ordered Li2Se0.8S0.2 (R-3m, no. 166)
functional: r2SCAN
r2SCAN band gap before spin-orbit correction: 3.47 eV

Ga2Cu2Se7Cl8 (C2/c, no. 15)
functional: r2SCAN
r2SCAN band gap before spin-orbit correction: 1.79 eV

GeHTe (P-1, no. 2)
functional: r2SCAN
r2SCAN band gap before spin-orbit correction: 0.19 eV

Ag2GeTeO6 (R3, no. 146)
functional: r2SCAN
r2SCAN band gap before spin-orbit correction: 0.84 eV

La2AlP3 (C2/c)
functional: r2SCAN
r2SCAN band gap before spin-orbit correction: 0.87 eV

C3H7MgNO7 (P2_12_12_1, no. 19)
functional: r2SCAN
r2SCAN band gap before spin-orbit correction: 5.31 eV

RbHB2P2O9 (P21/c)
functional: r2SCAN
r2SCAN band gap before spin-orbit correction: 6.63 eV

AgIr(SO4)2 (C2/m)
functional: r2SCAN
r2SCAN band gap before spin-orbit correction: 2.18 eV

TiK2At6 (Fm-3m, no. 225)
functional: r2SCAN
r2SCAN band gap before spin-orbit correction: 0.67 eV

β-K2SO4-type Cs2SeO4 (Pnma)
functional: r2SCAN
r2SCAN band gap before spin-orbit correction: 4.91 eV

K2Ca2WO6 (C2/m)
functional: r2SCAN
r2SCAN band gap before spin-orbit correction: 3.87 eV

RhBa8As3Br4 (R-3m, no. 166)
functional: r2SCAN
r2SCAN band gap before spin-orbit correction: 1.72 eV

NH4Sb4F13 (I-4, no. 82)
functional: r2SCAN
r2SCAN band gap before spin-orbit correction: 5.23 eV

SnLa2O5 (Pnma, no. 62)
functional: r2SCAN
r2SCAN band gap before spin-orbit correction: 3.48 eV

CdCu2Cs2Br6 (C2/m, no. 12)
functional: r2SCAN
r2SCAN band gap before spin-orbit correction: 0.76 eV

C5H3Ag2N3O5 (P2_1/c, no. 14)
functional: r2SCAN
r2SCAN band gap before spin-orbit correction: 1.79 eV

CH2N5Rb (Pnma, no. 62)
functional: r2SCAN
r2SCAN band gap before spin-orbit correction: 4.49 eV

C10H12O4 (P2_1/c, no. 14)
functional: r2SCAN
r2SCAN band gap before spin-orbit correction: 5.70 eV

Y2TlRbS4 (P-6m2, no. 187)
functional: r2SCAN
r2SCAN band gap before spin-orbit correction: 2.33 eV

johachidolite AlCaB3O7
functional: r2SCAN
r2SCAN band gap before spin-orbit correction: 5.94 eV

LiFrS (P4/nmm, no. 129)
functional: r2SCAN
r2SCAN band gap before spin-orbit correction: 2.94 eV

CaHfP2O8 (Pnma, no. 62)
functional: r2SCAN
r2SCAN band gap before spin-orbit correction: 5.85 eV

Pb2CeCl8 (C2/m)
functional: r2SCAN
r2SCAN band gap before spin-orbit correction: 1.38 eV

HgTlNaF6 (P4_2nm, no. 102)
functional: r2SCAN
r2SCAN band gap before spin-orbit correction: 2.21 eV